triclinic C5 Nb5 Zr1 (P-1, No. 2), Hf incorporated on the Nb sublattice (site 2 of 3), site fraction 1/15 by DFT (r2SCAN) → substitutional energy -0.60 eV
monoclinic Ge4 Hf2 Mo3 (P21/c, No. 14), As incorporated on the Ge sublattice (next to 1 Ge, 3 Hf and 5 Mo), site fraction 1/16 by hybrid DFT (HSE06) (remark: doubtful: it includes the strain energy of another functional's geometry) → substitutional energy 0.12 eV
FeAl6 (Cmcm), Pt substituting for Fe, 1 in 4 by r²SCAN+rVV10 → substitutional energy -1.11 eV
monoclinic Al6 As4 P1 Sb1 (Pm, No. 6), Ge incorporated on the Sb sublattice, site fraction 1/4 by hybrid DFT (HSE06) (remark: doubtful: it includes the strain energy of another functional's geometry) → substitutional energy 1.04 eV